First-principles data

orthorhombic RbGeI3 [No. 33] by hybrid DFT (HSE06) -> computed direct gap Eg^dir 1.96 eV
Cs3VSe4 [Pnma] by DFT (r2SCAN) -> crystal density 4.12 g/cm3, ΔE vs. competing phases -71 meV per atom, crystal binding energy relative to isolated atoms 3.43 eV per atom
(001)-oriented monoclinic LaInBiAs surface [No. 11] by r²SCAN+rVV10 -> surface energy σ 0.80 J/m^2
trigonal ordered CsBa0.25Sr0.75AsO3 [No. 143] by hybrid DFT (HSE06) -> largest principal value of the lattice thermal conductivity tensor at 300 K (HSE06, phonon BTE) 1.04 W/(m·K)
tetragonal GdYO2Te [No. 107] by DFT (r2SCAN) -> heat of formation -3.22 eV per atom
tetragonal ordered Ta0.5Nb0.5Ge0.5Si1.5 [No. 99] by DFT (r2SCAN) -> net magnetization 0.00 μB per atom
tetragonal GaSn2Ge2 [No. 82] by r²SCAN+rVV10 -> heat of formation 0.21 eV per atom
rhombohedral LiBiS2 [No. 166] by DFT (r2SCAN) -> static dielectric constant 184.5
trigonal PbS2 [No. 164] by vdW-DF-cx -> net magnetization 0.00 μB per atom
orthorhombic ordered KHgSbTe2.5Se0.5 [No. 31] by DFT (r2SCAN) -> modulus of elasticity in shear 6 GPa, E 15 GPa
hexagonal YNb3O6 [No. 182] by DFT (r2SCAN) -> static dielectric constant 13.0
rock-salt ZnS [Fm-3m], wavelength: 193 by HSE06 with independent particles -> optical absorption coefficient at 193 nm (HSE06 bands) 183.96 per μm, ε∞ (HSE06-IPA) 7.55 [measured: ZnS (zincblende, F-43m): electronic permittivity = 5.14]
L21 Co2TaAl by DFT (r2SCAN) -> modulus of elasticity in shear 121 GPa, E 305 GPa
monoclinic BeSiPON3 [No. 11] by hybrid DFT (HSE06) -> computed direct gap Eg^dir 4.77 eV
TlSmW2O8 [C2/c] by hybrid DFT (HSE06) (remark: 4f levels left out) -> computed bandgap 4.30 eV
cubic Th3As4 [No. 220] by hybrid DFT (HSE06) -> V/N 24.8 Å³/atom